Calculated properties

## reaction Ti(CH3)2Cp2(g) + 31/3 SiH2Cl2(g) → TiSi2(s) + 25/3 SiCl2(g) + 6 C2H4(g) + 13/3 H2(g) + 4 HCl(g)
r²SCAN+rVV10//rev-vdW-DF2 results
remark: this method missed its lab check, putting depositions too far uphill
reaction energy (electronic): 18.83 eV
reaction Gibbs energy at 200 °C with all gaseous species at partial pressures of 1 bar: 10.47 eV
reaction Gibbs energy at 300 °C with all gaseous species at partial pressures of 1 bar: 8.80 eV
reaction Gibbs energy at 400 °C with all gaseous species at partial pressures of 1 bar: 7.15 eV

## reaction MoH2Cp2(g) + 5 O2(g) → Mo(s) + 10 CO(g) + 6 H2(g)
rev-vdW-DF2 results
remark: this method missed its lab check, putting depositions too far uphill
reaction energy (electronic): -8.53 eV
reaction Gibbs energy at 200 °C with all gaseous species at partial pressures of 1 bar: -16.91 eV
reaction Gibbs energy at 300 °C with all gaseous species at partial pressures of 1 bar: -18.38 eV
reaction Gibbs energy at 400 °C with all gaseous species at partial pressures of 1 bar: -19.85 eV

## reaction Co(Me-amd)2(g) + 5/7 Si2H6(g) → Co(s) + 10/7 [CH3][N]1[SiH]2[N]([CH3])[C]12[CH3](g) + 8/7 CH2NH(g) + 8/7 CH4(g), Me-amd: N,N'-dimethylacetamidinate
optB88-vdW//rev-vdW-DF2 results
remark: this method missed its lab check, putting depositions too far uphill
reaction energy (electronic): -0.19 eV
reaction Gibbs energy at 200 °C with all gaseous species at partial pressures of 1 bar: -1.51 eV
reaction Gibbs energy at 300 °C with all gaseous species at partial pressures of 1 bar: -1.79 eV
reaction Gibbs energy at 400 °C with all gaseous species at partial pressures of 1 bar: -2.06 eV

## reaction 7/5 WO2Cl2(g) + 4/5 SiH(CH3)3(g) → W(s) + 2/5 WOCl3(g) + 4/5 SiCl2(g) + 12/5 CO(g) + 4 H2(g)
optB88-vdW//rev-vdW-DF2 results
remark: this method missed its lab check, putting depositions too far uphill
reaction energy (electronic): 6.95 eV
reaction Gibbs energy at 200 °C with all gaseous species at partial pressures of 1 bar: 2.76 eV
reaction Gibbs energy at 300 °C with all gaseous species at partial pressures of 1 bar: 2.05 eV
reaction Gibbs energy at 400 °C with all gaseous species at partial pressures of 1 bar: 1.34 eV

## reaction Cu(P(CH3)3)Cp(g) + 1/6 (CH3)3CNH2(g) → Cu(s) + CpH(g) + P(CH3)3(g) + 1/6 CH3CCH(g) + 1/6 HCN(g)
optB88-vdW//rev-vdW-DF2 results
remark: this method missed its lab check, putting depositions too far uphill
reaction energy (electronic): 0.50 eV
reaction Gibbs energy at 200 °C with all gaseous species at partial pressures of 1 bar: -0.39 eV
reaction Gibbs energy at 300 °C with all gaseous species at partial pressures of 1 bar: -0.55 eV
reaction Gibbs energy at 400 °C with all gaseous species at partial pressures of 1 bar: -0.70 eV

## the reaction RhCp(CO)2(g) + 11/8 O2(g) → Rh(s) + 3/4 CpH(g) + 5/4 CO2(g) + 2 CO(g) + 1/4 H2O(g)
optB88-vdW//rev-vdW-DF2 results
remark: this method missed its lab check, putting depositions too far uphill
reaction energy (electronic): -4.45 eV
reaction Gibbs energy at 200 °C with all gaseous species at partial pressures of 1 bar: -5.74 eV
reaction Gibbs energy at 300 °C with all gaseous species at partial pressures of 1 bar: -5.99 eV
reaction Gibbs energy at 400 °C with all gaseous species at partial pressures of 1 bar: -6.24 eV

## reaction Ni(Me-amd)2(g) → Ni(s) + 2 C2H4(g) + 4 HCN(g) + 3 H2(g), Me-amd: N,N'-dimethylacetamidinate
RPBE//rev-vdW-DF2 results
remark: this method missed its lab check, putting depositions too far uphill
reaction energy (electronic): 5.56 eV
reaction Gibbs energy at 200 °C with all gaseous species at partial pressures of 1 bar: -1.02 eV
reaction Gibbs energy at 300 °C with all gaseous species at partial pressures of 1 bar: -2.16 eV
reaction Gibbs energy at 400 °C with all gaseous species at partial pressures of 1 bar: -3.30 eV

## reaction ScCp3(g) + 5/2 SiH2Cl2(g) → ScSi(s) + 3 CpH(g) + 3/2 SiHCl3(g) + 1/2 HCl(g)
optB88-vdW//rev-vdW-DF2 results
remark: this method missed its lab check, putting depositions too far uphill
reaction energy (electronic): 1.96 eV
reaction Gibbs energy at 200 °C with all gaseous species at partial pressures of 1 bar: 0.95 eV
reaction Gibbs energy at 300 °C with all gaseous species at partial pressures of 1 bar: 0.73 eV
reaction Gibbs energy at 400 °C with all gaseous species at partial pressures of 1 bar: 0.51 eV